Simulation summary

According to r2SCAN+rVV10, LaCu2Al3 (space group P6/mmm) has a DOS near EF (about ±0.4 eV) of 0.289 states/eV per atom.